Computed values

| Formula | Space group | Functional | Result |
|---|---|---|---|
| In2SnO | P63/mmc | GGA-PBEsol | ΔE_f -0.49 eV per atom |
| Y₄STe₅ | C2/m, no. 12 | GGA-PBEsol | average Y-site bond length (6 nearest neighbors) 2.977 Å |